Calculated properties

Task: estimate the r2SCAN meta-GGA result for Sn replacing Zr in ZnZr2N in #166 (substituted fraction x = 1/14).
Answer: substitutional energy 1.8 eV

Task: estimate the r2SCAN meta-GGA result for Ga3RhSc2 in #194.
Answer: theoretical energy band gap 0.0 eV

Q: What does DFT (PBEsol) give for a neutral Au-on-As antisite defect in AuK2AsS4 in #11 (32-atom supercell, elemental reference states)?
A: The ΔEf is 3.1 eV.

Task: estimate the HSE06 hybrid DFT result for the (10-11) surface of IrPt3Ni3 in R-3 (11.0 Å film).
Answer: DOS within ~0.2 eV of EF 0.310 states/eV per atom, spin polarization near the Fermi level -13.71 % and highest spin moment of any atom 1.363 Bohr magnetons

Q: What does HSE06 hybrid DFT give for Ga replacing Cd (site 2 of 4) in Zn2Cd4S3Te3 in #156 (substituted fraction x = 1/12) (remark: doubtful)?
A: The total magnetization of the cell is 0.500 Bohr magnetons and the highest spin moment of any atom is 0.157 Bohr magnetons.

Task: estimate the r²SCAN+rVV10 result for a neutral In-on-Mn antisite in MnIn2GeO6 in R3 (40-atom cell) (remark: doubtful: the moment doesn't fit the electron count, so bands are partly filled on this k-mesh).
Answer: total magnetization of the cell 15.01 Bohr magnetons and highest spin moment of any atom 4.274 Bohr magnetons

Q: What does PET-OMat-S (machine-learned potential) give for SnIrRuMg in #216?
A: The bulk elastic modulus is 171 GPa.

Task: estimate the r2SCAN meta-GGA result for Cr replacing Te (3-fold site) in β-As2Te3 (substituted fraction x = 1/21) (remark: doubtful: the moment doesn't fit the electron count, so bands are partly filled on this k-mesh).
Answer: total magnetization of the cell 3.384 Bohr magnetons and highest spin moment of any atom 3.429 Bohr magnetons

Q: What does HSE06 hybrid DFT give for the (100) surface of PtNaCsAs2 in #63 (13.6 Å thick film)?
A: The theoretical energy band gap is 1.2 eV.

Task: estimate the r²SCAN+SOC result for Ga replacing Si (site 1 of 4) in ordered Hf0.5Ti0.5WSi2 in #6 (substituted fraction x = 1/16).
Answer: DOS within ~0.4 eV of EF 0.458 states/eV per atom

Task: estimate the GFN1-xTB (tight binding) result for ordered Ge2.5Si4.5C in #25.
Answer: DOS within ~0.4 eV of EF 0.088 states/eV per atom

Q: What does WC give for the (110) surface of Ga2CuRu in #123 (6.6 Å thick film)?
A: The DOS within ~0.2 eV of EF is 0.426 states/eV per atom.

Q: What does HSE06 hybrid DFT give for the (010) surface of NiPtCo4Fe4 in #38 (3.6 Å thick film)?
A: The DOS within ~0.2 eV of EF is 0.285 states/eV per atom, the spin polarization near the Fermi level is 9.56 % and the highest spin moment of any atom is 3.391 Bohr magnetons.

Task: estimate the HSE06 hybrid DFT result for ZnGa2GeO6 in P-3m1.
Answer: theoretical maximum bandgap in the neighbourhood of the Fermi energy 1.211 eV and theoretical occupied-unoccupied gap 1.211 eV

Q: What does DFT (PBEsol) give for Ni3Sn in P63/mmc (remark: doubtful: the average over energy may be far from the value at the Fermi level itself, and can even change the other way)?
A: The DOS within ~0.4 eV of EF is 0.829 states/eV per atom.

Q: What does r2SCAN meta-GGA give for Nb4Co6SiGe in P-6m2?
A: The DOS within ~0.4 eV of EF is 1.065 states/eV per atom.

Task: estimate the HSE06 hybrid DFT result for the (110) surface of ordered Mg0.5Hg0.5Se in #122 (10.6 Å thick film).
Answer: E_vac − E_VBM 6.3 eV

Task: estimate the r2SCAN meta-GGA result for the (11-20) surface of TlPbCsBr6 in #149 (3.8 Å thick film).
Answer: specific surface energy 0.1 J m⁻²

Task: estimate the r²SCAN+D3(BJ) result for Si replacing P in PH4I in #129 (substituted fraction x = 1/8).
Answer: cell length a 6.238 Å, lattice constant c 4.742 Å, mean distance between the dopant and its 4 nearest neighbours 1.484 Å and volume change per atom 1.901 %

Q: What does HSE12 give for the (100) surface of ZnNiHf2N in #129 (10.2 Å thick film)?
A: The DOS within ~0.2 eV of EF is 0.346 states/eV per atom.

Task: estimate the PBEsol+D3 result for a neutral Ca vacancy (6-fold site) in Ca2Zn2As3 in P-1 (28-atom cell, from the pure elements) (remark: doubtful: it includes the strain energy of another functional's geometry).
Answer: ΔEf 4.2 eV

Q: What does r2SCAN meta-GGA give for TiBaAsPO8 in #143?
A: The energy at which optical absorption first reaches 10 per micrometre is 3.625 eV, the reflectance R at λ = 589 nm is 11.07 %, the index of refraction n for 589 nm light is 1.997, the k at 589 nm is 0.000, the index of refraction n for 193 nm light is 1.942 and the k at 193 nm is 0.544.

Q: What does rev-vdW-DF2 give for a free-standing 2D crystal of matlockite-type BiOCl (2L)?
A: The E_vac − E_VBM is 7.7 eV.

Q: What does r²SCAN+rVV10 give for Na replacing Ba (9-fold site) in Zr3Ba4O10 in #139 (substituted fraction x = 1/8)?
A: The total magnetization of the cell is 0.975 Bohr magnetons and the highest spin moment of any atom is 0.106 Bohr magnetons.

Q: What does HISS give for the (101) surface of ZrW4Mo5 in P4/mmm (9.3 Å film)?
A: The electron work function is 3.9 eV.

Task: estimate the DFT (PBEsol) result for Br substituting for S (site 2 of 3) in MgCu2SiS4 in Pmn21 (1 in 16).
Answer: total magnetization of the cell 1 Bohr magnetons and highest spin moment of any atom 0.241 Bohr magnetons

Q: What does r2SCAN meta-GGA give for Cd substituting for Al in beta1-Cu3Al in Fm-3m (25% Cd)?
A: The cell length a is 5.841 Å, the mean distance between the dopant and its 8 nearest neighbours is 2.612 Å and the volume change per atom is 3.146 %.

Task: estimate the MACE-MPA-0 (machine-learned potential) result for SnAl3PdMg3Ge in #174.
Answer: volume 19 Å³/atom

Task: estimate the rev-vdW-DF2 result for ordered Al3Te2.5Se1.5 in #6.
Answer: DOS within ~0.4 eV of EF 0.197 states/eV per atom and ΔH_mix relative to Al3Se4 (R-3m) and Al3Te4 (R-3m) 28.79 meV per atom

Task: estimate the DFT-LDA result for Sn substituting for As in As2S5 in C2/c (1 in 8).
Answer: total magnetization of the cell 0.998 Bohr magnetons and highest spin moment of any atom 0.206 Bohr magnetons

Q: What does r2SCAN meta-GGA give for a neutral I vacancy defect (3-fold site) in tetragonal Rb2TeI6 (36-atom supercell, elemental reference states)?
A: The ΔEf is 1.2 eV.

Task: estimate the HSE06 hybrid DFT result for W4VSi10 in #69.
Answer: theoretical energy band gap 0.0 eV